Computed values

We ran r²SCAN+rVV10 on cubic RhTl (Pm3̄m) and found that its mass density is 14.56 g/cm3, its formation energy ΔEcp relative to the most competing phases is 76 meV atom⁻¹, its cohesive energy is 4.00 eV atom⁻¹ and its density of states at the Fermi level is 0.75 per eV per atom.